DFT results

1. Co2Fe8Ge in C2/m: DFT (r2SCAN) rigidity modulus 76 GPa, Young modulus 198 GPa
2. Sn3Ga5In7Zr5 in F222: DFT (r2SCAN) rigidity modulus 63 GPa, Young modulus 155 GPa
3. Co2N in Pnnm: DFT (r2SCAN) rigidity modulus 98 GPa, Young modulus 252 GPa
4. SnIn2FeO6 in Ibca: r2SCAN+U rigidity modulus 67 GPa, Young modulus 178 GPa
5. Nb12LiC9S6 in P-31m: DFT (r2SCAN) rigidity modulus 71 GPa, Young modulus 174 GPa
6. NbO5As in Pnma: DFT (r2SCAN) rigidity modulus 34 GPa, Young modulus 82 GPa
7. Zn4Ni in Im-3m: DFT (r2SCAN) rigidity modulus 49 GPa, Young modulus 125 GPa
8. PtNiLa3KTe3 in R-3m: r2SCAN+D4 rigidity modulus 17 GPa, Young modulus 45 GPa
9. 2H-TaS2: r2SCAN+rVV10 rigidity modulus 31 GPa, Young modulus 78 GPa
10. Sc9K2RbTe12 in P-31m: r2SCAN+rVV10 rigidity modulus 26 GPa, Young modulus 65 GPa
11. PtNi2Ti in Cmcm: DFT (r2SCAN) rigidity modulus 94 GPa, Young modulus 248 GPa
12. ZrTe2O6 in P21/c: DFT (r2SCAN) rigidity modulus 21 GPa, Young modulus 52 GPa
13. V2Ac3N6 in I4/mmm: DFT (r2SCAN) rigidity modulus 75 GPa, Young modulus 193 GPa
14. Pt2Sm5Sb in I4/mcm: DFT (r2SCAN) rigidity modulus 24 GPa, Young modulus 65 GPa
15. HP3-SiS2: DFT (r2SCAN) rigidity modulus 22 GPa, Young modulus 53 GPa
16. Ti4C3N in I4/mmm: DFT (r2SCAN) rigidity modulus 212 GPa, Young modulus 505 GPa
17. Zn5Ba4As4O3 in Pmna: r2SCAN+rVV10 rigidity modulus 36 GPa, Young modulus 90 GPa
18. SnK3Cl5 in P21/c: DFT (r2SCAN) rigidity modulus 6 GPa, Young modulus 17 GPa
19. Rh3NaO6 in C2/m: DFT (r2SCAN) rigidity modulus 32 GPa, Young modulus 81 GPa
20. SiTeS in P21/c: r2SCAN+rVV10 rigidity modulus 11 GPa, Young modulus 28 GPa
21. Mn20Co59 in I-4: DFT (r2SCAN) rigidity modulus 97 GPa, Young modulus 247 GPa
22. In2Zn23O26 in Amm2: DFT (r2SCAN) rigidity modulus 42 GPa, Young modulus 115 GPa
23. Bi10Rh9Zr10 in C222: DFT (r2SCAN) rigidity modulus 53 GPa, Young modulus 140 GPa
24. Rh16Sr5O32 in P2/m: DFT (r2SCAN) rigidity modulus 49 GPa, Young modulus 128 GPa
25. NaMoN2 in P63/mmc: DFT (r2SCAN) rigidity modulus 72 GPa, Young modulus 188 GPa
26. Al2BeSbAsTe in P3m1: r2SCAN+rVV10 rigidity modulus 38 GPa, Young modulus 95 GPa
27. Cd7Pt3 in Imm2: DFT (r2SCAN) rigidity modulus 32 GPa, Young modulus 85 GPa
28. GaAsO4 in Pnma: r2SCAN+rVV10 rigidity modulus 61 GPa, Young modulus 154 GPa
29. Mg8TcSn7Sb16 in P-4: r2SCAN+rVV10 rigidity modulus 17 GPa, Young modulus 45 GPa
30. Ti2NiCuBa4O12 in Cm: DFT (r2SCAN) rigidity modulus 67 GPa, Young modulus 171 GPa
31. perovskite CrInO3: r2SCAN+U rigidity modulus 99 GPa, Young modulus 256 GPa
32. Th3Te in P4/nmm: DFT (r2SCAN) rigidity modulus 15 GPa, Young modulus 42 GPa